[HSE06] Cu₃SI in No. 4: calculated VBM–CBM gap = 1.90 eV
[HSE06] Bi₂Ca₃Se₆ in No. 166: calculated VBM–CBM gap = 1.51 eV
[HSE06] Nb₄Ti₃Sr₂O₁₈ in No. 14: calculated VBM–CBM gap = 4.42 eV
[HSE06] TiSn2Se4 in Pbam: calculated VBM–CBM gap = 0.50 eV